{"formula": "ScBP2", "sg": "P-3m1, no. 164", "case": "at 5 GPa", "xc": "r²SCAN", "electronic density of states near the Fermi level (within about 0.2 eV) [states/eV per atom]": 0.235}
{"formula": "Pt2Sb3", "sg": "P63/mmc, no. 194", "xc": "WC", "remark": "doubtful", "electronic density of states near the Fermi level (within about 0.2 eV) [states/eV per atom]": 0.596}
{"formula": "Ti3C2", "sg": "P63/mmc, no. 194", "case": "at 8 GPa", "xc": "GGA-PBEsol", "remark": "doubtful", "electronic density of states near the Fermi level (within about 0.2 eV) [states/eV per atom]": 0.287}
{"formula": "PbSn", "sg": "Pm-3m, no. 221", "xc": "GGA-PBEsol", "electronic density of states near the Fermi level (within about 0.2 eV) [states/eV per atom]": 0.612, "avg. Fermi velocity vF [10⁵ m/s]": 12.71}
{"formula": "IrPtSi2", "sg": "P21/m", "case": "+1.5% biaxial strain in the (100) plane", "xc": "RPBE", "electronic density of states near the Fermi level (within about 0.2 eV) [states/eV per atom]": 0.138}
{"formula": "TiPtSe4", "sg": "P-3m1", "case": "-1% biaxial strain in the (0001) plane", "xc": "LDA", "electronic density of states near the Fermi level (within about 0.2 eV) [states/eV per atom]": 0.286}
{"formula": "LiVTe2", "sg": "R-3m, no. 166", "xc": "r²SCAN", "electronic density of states near the Fermi level (within about 0.2 eV) [states/eV per atom]": 0.821, "avg. Fermi velocity vF [10⁵ m/s]": 1.456, "spin polarisation of the electronic states near the Fermi level [%]": 91.13, "largest single-site spin moment (m_max) [Bohr magnetons]": 2.113}
{"formula": "Fe2CoNi2", "sg": "R-3m, no. 166", "case": "+1.5% biaxial strain in the (0001) plane", "xc": "GGA-PBEsol", "electronic density of states near the Fermi level (within about 0.2 eV) [states/eV per atom]": 1.123, "spin polarisation of the electronic states near the Fermi level [%]": -63.83, "largest single-site spin moment (m_max) [Bohr magnetons]": 2.442, "E(ε) − E(0) [meV per atom]": 6.453, "average in-plane stress (σxx + σyy)/2 (tensile > 0) [GPa]": 6.385}